Ba3SSe2 in P-3m1, +1% biaxial strain in the (11-20) plane by evGW0@PBEsol => calculated band-gap energy 3.5 eV
TiZr3S6Se2 in R-3m by HSE06 => V/N 23 Å³ per atom